Within PET-MAD-S 1.6 (machine-learned potential), tetragonal CrMoO<sub>12</sub>TeW [P4] (remark: doubtful: the cell and its end members may not have kept one structure) is found to have an energy of mixing ΔE<sub>mix</sub> (reference states: WTeMo<sub>2</sub>O<sub>12</sub> and WTeCr<sub>2</sub>O<sub>12</sub>, both in space group P4) of 21.75 meV/atom.